HgSb₂, (110)-oriented slab, about 10 Å thick
functional: r2SCAN meta-GGA
electron work function: 4.44 eV